crystal	symmetry	functional	result
Hf3Pt3Zn2	P63/mcm	r²SCAN	unscreened free-electron (Drude) plasma energy 3.56 eV; lowest bare plasma energy over all polarisations 3.39 eV; lowest volume plasmon energy E_p 15.34 eV; LSPR quality factor −ε′/ε″ (λ = 633 nm) 0.09; solar absorptivity of the opaque material 42 %; T_vis of a 10 nm film 22 %
Y4Ni3Pt	Pm	r²SCAN	unscreened free-electron (Drude) plasma energy 3.49 eV; lowest bare plasma energy over all polarisations 2.66 eV; lowest volume plasmon energy E_p 12.99 eV; LSPR quality factor −ε′/ε″ (λ = 633 nm) 0.13; solar absorptivity of the opaque material 40 %; T_vis of a 10 nm film 24 %
Pt2Ag4Au3	C2/m	r²SCAN	unscreened free-electron (Drude) plasma energy 6.09 eV; lowest bare plasma energy over all polarisations 5.66 eV; LSPR quality factor −ε′/ε″ (λ = 633 nm) 0.64; solar absorptivity of the opaque material 31 %; T_vis of a 10 nm film 31 %; width of the hyperbolic frequency range 0.00 eV
Ta6AlSn	Pm-3	r²SCAN	unscreened free-electron (Drude) plasma energy 4.14 eV; lowest volume plasmon energy E_p 19.51 eV; solar absorptivity of the opaque material 41 %; T_vis of a 10 nm film 17 %; mean interband ε″ (800–2500 nm) 33
MgAg6Ga8	R-3	r²SCAN	unscreened free-electron (Drude) plasma energy 5.52 eV; lowest bare plasma energy over all polarisations 4.60 eV; lowest volume plasmon energy E_p 11.48 eV; LSPR quality factor −ε′/ε″ (λ = 633 nm) 0.72; solar absorptivity of the opaque material 23 %; T_vis of a 10 nm film 14 %
CaCe3P4	Cmmm	r²SCAN	unscreened free-electron (Drude) plasma energy 0.68 eV; lowest bare plasma energy over all polarisations 0.58 eV; lowest volume plasmon energy E_p 10.96 eV; solar absorptivity of the opaque material 62 %; T_vis of a 10 nm film 35 %; width of the hyperbolic frequency range 0.00 eV
In6Sn5	C2/m	r²SCAN	unscreened free-electron (Drude) plasma energy 6.08 eV; lowest bare plasma energy over all polarisations 5.26 eV; lowest volume plasmon energy E_p 12.10 eV; LSPR quality factor −ε′/ε″ (λ = 633 nm) 1.4; solar absorptivity of the opaque material 17 %; T_vis of a 10 nm film 14 %
BiPt3O6	Cmmm	r²SCAN	unscreened free-electron (Drude) plasma energy 2.42 eV; lowest bare plasma energy over all polarisations 1.63 eV; lowest volume plasmon energy E_p 7.94 eV; solar absorptivity of the opaque material 68 %; T_vis of a 10 nm film 51 %; width of the hyperbolic frequency range 0.00 eV
LaPt4Zn	Cmmm	r²SCAN	unscreened free-electron (Drude) plasma energy 5.27 eV; lowest bare plasma energy over all polarisations 4.60 eV; LSPR quality factor −ε′/ε″ (λ = 633 nm) 0.04; solar absorptivity of the opaque material 40 %; T_vis of a 10 nm film 22 %; mean interband ε″ (800–2500 nm) 30
MgAgSn	I4/mmm	r²SCAN	unscreened free-electron (Drude) plasma energy 7.88 eV; lowest bare plasma energy over all polarisations 7.14 eV; lowest volume plasmon energy E_p 11.02 eV; LSPR quality factor −ε′/ε″ (λ = 633 nm) 2.4; solar absorptivity of the opaque material 14 %; T_vis of a 10 nm film 30 %
Ba2Cu6As3	P-62m	r²SCAN	unscreened free-electron (Drude) plasma energy 2.19 eV; lowest bare plasma energy over all polarisations 1.03 eV; lowest volume plasmon energy E_p 12.03 eV; solar absorptivity of the opaque material 59 %; T_vis of a 10 nm film 34 %; width of the hyperbolic frequency range 0.31 eV
PaCuPO	P4/nmm	r²SCAN	unscreened free-electron (Drude) plasma energy 1.76 eV; lowest bare plasma energy over all polarisations 1.36 eV; lowest volume plasmon energy E_p 16.62 eV; solar absorptivity of the opaque material 58 %; T_vis of a 10 nm film 25 %; width of the hyperbolic frequency range 0.00 eV
SrLa2P	R3m	r2SCAN+rVV10	unscreened free-electron (Drude) plasma energy 1.33 eV; lowest bare plasma energy over all polarisations 1.27 eV; lowest volume plasmon energy E_p 10.78 eV; LSPR quality factor −ε′/ε″ (λ = 633 nm) 0.16; solar absorptivity of the opaque material 55 %; T_vis of a 10 nm film 53 %
Ti4SnGeN2	P-6m2	r²SCAN	unscreened free-electron (Drude) plasma energy 4.82 eV; lowest bare plasma energy over all polarisations 2.64 eV; lowest volume plasmon energy E_p 16.10 eV; solar absorptivity of the opaque material 41 %; T_vis of a 10 nm film 23 %; width of the hyperbolic frequency range 0.00 eV
SrNi2Al9	P6/mmm	r²SCAN	unscreened free-electron (Drude) plasma energy 4.22 eV; lowest bare plasma energy over all polarisations 3.89 eV; lowest volume plasmon energy E_p 14.77 eV; LSPR quality factor −ε′/ε″ (λ = 633 nm) 0.02; solar absorptivity of the opaque material 37 %; T_vis of a 10 nm film 11 %
Ca3LaB24	Cmmm	r²SCAN	unscreened free-electron (Drude) plasma energy 3.13 eV; lowest bare plasma energy over all polarisations 2.46 eV; lowest volume plasmon energy E_p 1.15 eV; interband transition threshold 2.18 eV; width Δ(ħω) of the transparency band above the plasmon 1.03 eV; solar absorptivity of the opaque material 68 %
In5Bi3	I4/mcm	r2SCAN+rVV10	unscreened free-electron (Drude) plasma energy 4.21 eV; lowest bare plasma energy over all polarisations 3.79 eV; LSPR quality factor −ε′/ε″ (λ = 633 nm) 1.3; solar absorptivity of the opaque material 18 %; T_vis of a 10 nm film 13 %; mean interband ε″ (800–2500 nm) 107
Ta2VIr	P42/mmc	r²SCAN	unscreened free-electron (Drude) plasma energy 3.68 eV; lowest bare plasma energy over all polarisations 3.63 eV; lowest volume plasmon energy E_p 23.49 eV; solar absorptivity of the opaque material 36 %; T_vis of a 10 nm film 10 %; width of the hyperbolic frequency range 0.00 eV
Hf4RhCu	P4/mmm	r²SCAN	unscreened free-electron (Drude) plasma energy 3.83 eV; lowest bare plasma energy over all polarisations 2.78 eV; lowest volume plasmon energy E_p 16.37 eV; solar absorptivity of the opaque material 42 %; T_vis of a 10 nm film 23 %; width of the hyperbolic frequency range 0.00 eV
Y5AuGa4	P4/mmm	r²SCAN	unscreened free-electron (Drude) plasma energy 3.32 eV; lowest bare plasma energy over all polarisations 2.17 eV; lowest volume plasmon energy E_p 13.31 eV; LSPR quality factor −ε′/ε″ (λ = 633 nm) 0.14; solar absorptivity of the opaque material 39 %; T_vis of a 10 nm film 19 %
HfVIr	Imma	r²SCAN	unscreened free-electron (Drude) plasma energy 4.10 eV; lowest bare plasma energy over all polarisations 3.55 eV; lowest volume plasmon energy E_p 16.70 eV; solar absorptivity of the opaque material 41 %; T_vis of a 10 nm film 17 %; width of the hyperbolic frequency range 0.00 eV
SrZn6Ga4	P-6m2	r²SCAN	unscreened free-electron (Drude) plasma energy 5.19 eV; lowest bare plasma energy over all polarisations 4.98 eV; lowest volume plasmon energy E_p 12.75 eV; LSPR quality factor −ε′/ε″ (λ = 633 nm) 0.61; solar absorptivity of the opaque material 24 %; T_vis of a 10 nm film 11 %
Ta7B4C4	Immm	r²SCAN	unscreened free-electron (Drude) plasma energy 4.11 eV; lowest bare plasma energy over all polarisations 1.97 eV; lowest volume plasmon energy E_p 23.79 eV; solar absorptivity of the opaque material 43 %; T_vis of a 10 nm film 15 %; width of the hyperbolic frequency range 0.00 eV
NiSn	Pbam	r²SCAN	unscreened free-electron (Drude) plasma energy 4.35 eV; lowest bare plasma energy over all polarisations 2.82 eV; lowest volume plasmon energy E_p 15.61 eV; LSPR quality factor −ε′/ε″ (λ = 633 nm) 0.08; solar absorptivity of the opaque material 43 %; T_vis of a 10 nm film 30 %